Calculated properties

Ca3MgTe4 (#166) | r2SCAN+rVV10 | shear modulus μ 27 GPa | Young modulus 68 GPa
Na13Nb4O17 (#2) | DFT-r2SCAN | formation energy -2.34 eV per atom